Calculated properties

C15 HfZn2 by vdW-DF-cx => Hf spin magnetic moment m_s 0.35 μ_B
C14 Laves phase HfMn2 by r²SCAN0 => Hf spin magnetic moment m_s 0.55 μ_B, Mn spin magnetic moment m_s 4.33 μ_B
C15 HfCo2 by rVV10 => Hf spin magnetic moment m_s 0.00 μ_B, Co spin magnetic moment m_s 0.00 μ_B